Calculated properties

barium copper oxide BaCu2O2 (I4_1/amd, #141), +2% (001) biaxial strain by DFT-PBEsol (remark: doubtful) => mean in-plane stress, positive in tension 1.827 GPa
CdSe (P42/mnm), +4.5% biaxial strain in the (100) plane by DFT-PBEsol => mean in-plane stress, positive in tension 2.608 GPa
O2S3Sb3 (I4/mmm, #139), -4.5% (001) biaxial strain by rev-vdW-DF2 => mean in-plane stress, positive in tension -10.19 GPa
Mn-Pt-Al compound MnPt2Al (Cmmm, #65), +1% (010) biaxial strain by DFT-PBEsol (remark: not the ground state) => mean in-plane stress, positive in tension 2.236 GPa
Y-Zr-Rh compound Y3ZrRh4 (P4/mmm, #123), +1% (001) biaxial strain by DFT-PBEsol => mean in-plane stress, positive in tension 2.006 GPa
AlAsIn2N2 (P3m1, #156), -2% (0001) biaxial strain by DFT-r2SCAN => mean in-plane stress, positive in tension -3.939 GPa
Ba-Rh-Sn compound BaRh3Sn2 (P6/mmm, #191), -3% (11-20) biaxial strain by DFT-PBEsol => mean in-plane stress, positive in tension -8.225 GPa
C6H8N10O10 (P-1, #2), +0.5% (001) biaxial strain by rVV10 => mean in-plane stress, positive in tension 0.071 GPa
Ga3InN3Sb (Cm, #8), +1.2% (001) biaxial strain by DFT-r2SCAN => mean in-plane stress, positive in tension 0.940 GPa
XA-type CoFe2Si, +2% (001) biaxial strain by DFT-r2SCAN => mean in-plane stress, positive in tension 4.994 GPa
HfSeSi (P4/nmm, #129), +2% (100) biaxial strain by DFT-PBEsol => mean in-plane stress, positive in tension 4.056 GPa
Cs2PdS2 (Cmc21), -3.6% biaxial strain in the (100) plane, other dimensions held by DFT-PBEsol => mean in-plane stress, positive in tension -3.223 GPa